Pd5Au6Zn (Cmmm) by r2SCAN → ratio of absorption cross-section to particle volume for a small sphere suspended in water at wavelengths of 400 to 700 nm 20 μm²/μm³, ratio of absorption cross-section to particle volume for a small sphere suspended in water at wavelengths of 700 to 1350 nm 5.2 μm²/μm³
BaCa4Zn2 (Cmmm) by r2SCAN → ratio of absorption cross-section to particle volume for a small sphere suspended in water at wavelengths of 400 to 700 nm 46 μm²/μm³, ratio of absorption cross-section to particle volume for a small sphere suspended in water at wavelengths of 700 to 1350 nm 6.3 μm²/μm³
Sc4As2PS (P2/m) by r2SCAN → ratio of absorption cross-section to particle volume for a small sphere suspended in water at wavelengths of 400 to 700 nm 12 μm²/μm³, ratio of absorption cross-section to particle volume for a small sphere suspended in water at wavelengths of 700 to 1350 nm 8.6 μm²/μm³
Sr2Pt4BiSb3 (P-4m2) by r2SCAN → ratio of absorption cross-section to particle volume for a small sphere suspended in water at wavelengths of 400 to 700 nm 24 μm²/μm³, ratio of absorption cross-section to particle volume for a small sphere suspended in water at wavelengths of 700 to 1350 nm 6.8 μm²/μm³
CoIn2 (P4/mmm) by r2SCAN → ratio of absorption cross-section to particle volume for a small sphere suspended in water at wavelengths of 400 to 700 nm 13 μm²/μm³, ratio of absorption cross-section to particle volume for a small sphere suspended in water at wavelengths of 700 to 1350 nm 4.1 μm²/μm³
MnCo3 (I4/mmm) by r2SCAN → ratio of absorption cross-section to particle volume for a small sphere suspended in water at wavelengths of 400 to 700 nm 15 μm²/μm³, ratio of absorption cross-section to particle volume for a small sphere suspended in water at wavelengths of 700 to 1350 nm 4.4 μm²/μm³
MoGaGe (Fdd2) by r2SCAN → ratio of absorption cross-section to particle volume for a small sphere suspended in water at wavelengths of 400 to 700 nm 9.1 μm²/μm³, ratio of absorption cross-section to particle volume for a small sphere suspended in water at wavelengths of 700 to 1350 nm 2.2 μm²/μm³
rock salt YbSe (Fm-3m) by r²SCAN+rVV10 → ratio of absorption cross-section to particle volume for a small sphere suspended in water at wavelengths of 400 to 700 nm 11 μm²/μm³, ratio of absorption cross-section to particle volume for a small sphere suspended in water at wavelengths of 700 to 1350 nm 12 μm²/μm³